Simulation summary

Formula, Symmetry, Case, Functional, Remark, Result
YInTe2, R-3m, -, SevenNet-l3i5 (machine-learned potential), -, E_form -0.97 eV atom⁻¹
LaSc3O6, "R3, No. 146", -, r2SCAN+D3(BJ)-ATM, doubtful, hole effective mass mh* harmonically averaged over directions 2.202 m0
CsK2Rb2F5, "C2/m, No. 12", -, r2SCAN+D3(BJ)-ATM, -, atomic volume 21.5 Å3/atom
MgHgS2, Pmmn, on the lattice of MgCdS2, DFT-PBEsol, -, calculated E_gap 0.00 eV